First-principles data

## AgAlGeSeS3 [P1]
PBEsol results
formation energy from the elements: -0.55 eV/atom